Calculated properties

r2SCAN predicts that a (061)-oriented TaWB surface (space group Cmcm) has a surface energy of 3.7 J/m2. r2SCAN+rVV10 gives the (10-17) surface of Pb2SeS (space group R-3m) a surface energy of 0.5 J/m2. r2SCAN gives a (0001)-oriented Sc$_4$AlN$_3$ surface (space group P6$_3$/mmc) a surface energy of 1.9 J/m2. r2SCAN predicts that the (011) surface of AgAuSe (space group C2/m) has a surface energy of 0.3 J/m2. r2SCAN gives a (011)-oriented Zr$_3$GeC surface (space group Cmcm) a surface energy of 1.9 J/m2. r2SCAN gives a (10-11)-oriented WC-type ZrSe surface a surface energy of 1.4 J/m2. r2SCAN gives HoCo₂Si₂(103) surface (space group I4/mmm, tetragonal) (no spin) a surface energy of 2.0 J/m2. r2SCAN predicts that a (101)-oriented RuRh$_2$ surface (space group I4/mmm) has a surface energy of 2.8 J/m2. r2SCAN+rVV10 predicts that a (100)-oriented Y$_4$Te$_5$S surface (space group C2/m) has a surface energy of 0.4 J/m2. r2SCAN gives a (001)-oriented Y$_{17}$InIr$_6$O$_{36}$ surface (space group P1) (remark: may be polar) a surface energy of 1.3 J/m2. r2SCAN predicts that a (10-17)-oriented Sc$_8$C$_3$N surface (space group R-3m) has a surface energy of 1.7 J/m2. In experiments on C (graphite, P63/mmc), the surface energy is 0.11 J/m² ((0001) face, basal plane, approximate). r2SCAN+D4 gives a (0001)-oriented C surface (space group R-3m) a surface energy of 0.1 J/m2. r2SCAN gives the (100) surface of Fe2MnGe (space group Fm-3m) a surface energy of 2.0 J/m2. PBEsol predicts that the (001) surface of SrRh3Sb2 (space group C2/m) has a surface energy of 1.2 J/m2. r2SCAN+rVV10 gives a (001)-oriented BaCaSb$_3$ surface (space group Pnna) a surface energy of 0.6 J/m2. r2SCAN+rVV10 gives a (010)-oriented Ca$_5$UN$_5$ surface (space group C2/m) a surface energy of 0.9 J/m2.